Calculated properties

| compound | space group | case | functional | square root of the one-axis MSD of nickel atoms at 298 K calculated with the r²SCAN functional [Å] |
|---|---|---|---|---|
| HfNi<sub>3</sub> | Pm-3m | element: Ni | r²SCAN, harmonic | 0.068 |
| NiBe<sub>3</sub> | Pm-3m | element: Ni | r²SCAN, harmonic | 0.078 |
| Ni<sub>3</sub>Si | Pm-3m | element: Ni | r²SCAN, harmonic | 0.067 |
| PrNiC<sub>2</sub> | Amm2 | element: Ni | r²SCAN, harmonic | 0.067 |
| Nd<sub>3</sub>NiGa<sub>10</sub> | Pmmm | - | r²SCAN, harmonic | 0.082 |
| PrNi2Si2 | I4/mmm | element: Ni | r²SCAN, harmonic | 0.084 |